Calculated properties

IBr3 (space group P-1) (at 3 GPa) was studied in MACE-MPA-0+D3(BJ) (machine-learned potential), where its volume equals 30 Å³ per atom.